Simulation summary

DFT-r2SCAN predicts that an O atom (bonded to 1 In and 2 Ga at 1.82 to 2.08 Å) in non-crystalline In-Ga oxide of metal composition In:Ga = 3:1 (melt-quench model no. 4, without defects) (remark: such values missed their lab check; a learned potential made the glass) has a quadrupole coupling C_Q of ¹⁷O of 5.06 MHz and a field-gradient asymmetry η of 0.32.
HISS + transition-state theory with r2SCAN prefactors gives vacant O site in amorphous In–Ga–Zn oxide (In:Ga:Zn = 3:2:1) (number of atoms: 174, sample index: 8) (remark: a learned potential made the glass; not checked against measurements) a log10 of the defect's diffusivity in cm²/s (charge +2, at 100 °C) of -22.3, a log10 of the defect's diffusivity in cm²/s (charge +2, at 200 °C) of -17.9, a log10 of the defect's diffusivity in cm²/s (charge +2, at 300 °C) of -15.1 and a log10 of the defect's diffusivity in cm²/s (charge +2, at 400 °C) of -13.1.
PBE0-D3(BJ) predicts that the gas-phase reaction Rh(acac)(cod) + H2 → RhH(cod) + Hacac (acac: acetylacetonato, cod: 1,5-cyclooctadiene) (remark: not checked against measurements) has a reaction enthalpy at 298 K of 165.3 kJ/mol and a reaction entropy at 298 K and 1 bar of 91 J/(mol K).
r2SCAN+rVV10 with HSE06 band edges predicts that an interstitial titanium atom in wurtzite CdSe (growth conditions chosen to minimise the dopant's formation energy, Ti chemical potential -1.28 eV referenced to the element) (remark: a lower state may be missing; an unsure finite-size correction; not checked against measurements) has a formation energy with Fermi level at valence band top (charge +4) of -0.38 eV and a formation energy with Fermi level at valence band top (charge +3) of -0.80 eV.
harmonic transition-state theory on r2SCAN+rVV10//rev-vdW-DF2 gives the reaction Al(CH2CHCH2)(N(CH3)2)2* → Al(N(CH3)2)2* + CH2CHCH2* on Al/Ir-terminated IrAl(110) (remark: the same calculation in rev-vdW-DF2 missed its lab check on barriers) a log10 of the forward rate constant in s⁻¹ (200 °C) of 10.2, a log10 of the forward rate constant in s⁻¹ (300 °C) of 10.8, a log10 of the forward rate constant in s⁻¹ (400 °C) of 11.2, a log10 of the backward rate constant in s⁻¹ (300 °C, per site at unit coverages) of 3.5 and a log10 of the reaction probability per collision from the gas (300 °C) of 0.0.
HSE06 on r2SCAN geometries gives an In atom (bonded to 5 O; 2.94 Å from the defect) at an O vacancy holding two H (charge +2; as one H on metal and a hydroxyl; the missing O was bonded to 2 Ga and 1 Zn; nearest metals Ga at 1.8 Å, Ga at 1.9 Å, Zn at 2.1 Å, Ga at 2.5 Å and Ga at 3.7 Å) in amorphous In-Ga-Zn-O (In:Ga:Zn = 2:1:1) (remark: such values missed their lab check, which had only other elements; a learned potential made the glass) a quadrupole coupling C_Q of ¹¹⁵In of 215 MHz.
HSE06-D3(BJ)//r2SCAN+rVV10 predicts that the reaction Si2H6(g) → SiH3* + SiH3* (dissociative adsorption; the two halves go to the two atoms of one dimer) at whichever two nearby dimer atoms give the lowest path (bare Ge and bare Ge) on clean Ge(001)-(2×1) under −1.5% biaxial strain (cell cross-section 2.48 nm² parallel to the surface) (remark: r2SCAN+rVV10 missed its lab check on barriers) has an activation barrier (from the adsorbed state) of 1.08 eV, a transition-state energy (relative to the separated reactants) of 0.32 eV, a reverse barrier of 2.44 eV and an overall barrier (largest rise from any state to a later one) of 1.08 eV.
HISS gives a twofold-coordinated O with a dangling bond (bonded to two Hf) near the a-HfO2/monolayer-WS2 interface (1.1 Å into the amorphous HfO2 from interface 2, total charge 0, reaction: O-H + H′2 → O-H′ + HH′) (remark: one path at one site in one model; not checked against measurements) an energy of the initial state relative to the neutral passivated site alone and H2 in the gas of 0.46 eV, an energy of the transition state relative to the neutral passivated site alone and H2 in the gas of 3.51 eV and an energy of the final state relative to the neutral passivated site alone and H2 in the gas of 0.46 eV.
CCSD(T)//ωB97X-D3(BJ) gives the gas-phase ion-pair formation e⁻ + SiH2(NMe3) → SiH(NMe3)⁺ + H⁻ + e⁻ (remark: not checked against measurements) a thermochemical threshold energy at 0 K of 8.52 eV.
RPBE on rescaled rev-vdW-DF2 geometries gives one carbon atom replacing a host atom 4.0 Å beneath the (111) face of ferromagnetic nickel (C shifts off the site during geometry optimization) (remark: the same calculation in rev-vdW-DF2 missed its lab check on pure metals) a substitution energy (C taken from gaseous CH4 minus 2 H2, Ni returned to ferromagnetic solid Ni) of 3.41 eV.
r2SCAN with spin–orbit coupling + Boltzmann transport with a constant mean free path gives Hf2In5 (space group P4/mbm) (relaxed using the r2SCAN functional) (remark: the same calculation in r2SCAN missed its lab check; so anisotropic that a polycrystal's value can lie far from the mean) an apparent carrier density from the size of the mean Hall coefficient at 295 K of 0.886 ×10²² cm⁻³ and a Hall mobility at 295 K per nm of mean free path of 3.20 cm²/(V s).
transition-state theory with Eckart tunneling on r2SCAN-D4//ωB97X-D3(BJ) predicts that the gas-phase reaction HfI4 + Si(NH2)(OSiH3)3 → Hf(NHSi(OSiH3)3)I3 + HI (second reactant: a molecular model of an amino group on oxide; surface modeled: silicon oxynitride) (remark: not checked against measurements; the pair has a much lower bound form, so the molecule may stay on the site instead; another of the model's groups binds in the highest saddle, which may lie too low) has a log10 of the rate constant in cm³ molecule⁻¹ s⁻¹ (100 °C, high-pressure limit) of -22.0, a log10 of the rate constant in cm³ molecule⁻¹ s⁻¹ (200 °C, high-pressure limit) of -21.0, a log10 of the rate constant in cm³ molecule⁻¹ s⁻¹ (300 °C, high-pressure limit) of -20.3 and a log10 of the rate constant in cm³ molecule⁻¹ s⁻¹ (400 °C, high-pressure limit) of -19.8.
r2SCAN ΔSCF on r2SCAN+rVV10 geometries predicts that a surface Ru atom (bonded to 9 Ru, and to C of the adsorbate; 1.1 Å below the adsorbate-free surface's top heavy atom) beside intact adsorbed CO on Ru(0001)-(2×2) with 0.25 ML of O in hcp sites (adsorbate coverage of 0.99 per nm²) has a core-level Ru 3d5/2 binding energy (from the Fermi level, calibrated to one measured line) of 279.78 eV, a core-level Ru 3d5/2 binding-energy shift (relative to the substrate's own line) of -0.21 eV, an initial-state part of the Ru 3d5/2 shift (relative to the substrate's own line) of -0.39 eV and a final-state (screening) part of the Ru 3d5/2 shift (relative to the substrate's own line) of 0.18 eV.
DFT-r2SCAN predicts that an O atom (bonded to 2 Ga and 1 Zn; to 1 In, 1 Ga and 1 Zn without the defect; 2.47 Å from the defect) at an O vacancy holding one H (charge -1; as H on metal; the missing O was bonded to 1 In, 1 Ga and 1 Zn; nearest metals Zn at 1.6 Å, In at 2.0 Å, Ga at 2.5 Å, Zn at 3.1 Å and Zn at 3.5 Å) in amorphous InGaZnO4 (cooled at 270 K/ps) (remark: such values missed their lab check; a learned potential made the glass; it may ionize in a larger cell; metals trap two of the electrons, and in HSE06 such forms are almost never as stable as charge +1; includes a lasting rearrangement of the glass) has a quadrupole coupling C_Q of ¹⁷O of 5.18 MHz and a field-gradient asymmetry η of 0.45.
HISS predicts that N on O's site in amorphous In-Ga-Zn oxide (In:Ga:Zn = 1:3:2) (at an O site originally bonded to Ga at 1.87 Å, Ga at 1.87 Å, Ga at 1.88 Å, Fermi level at the conduction band minimum, against ½N2 and ½O2) (remark: a learned potential made the glass; not checked against measurements, and a related check on crystals missed; a single hole may be bound too weakly; one site in one model) has a formation energy (charge 0) of 4.56 eV.
optB88-vdW//r2SCAN+rVV10 predicts that tetrakis(dimethylamido)molybdenum adsorbed on amorphous HfO2 with 6.7×10¹⁴ OH/cm² (cell footprint 1.19 nm²) (remark: not checked against measurements; a structure isn't fully relaxed; one patch of a glass that a learned potential made) has a molecular adsorption energy (negative if bound) of -1.37 eV.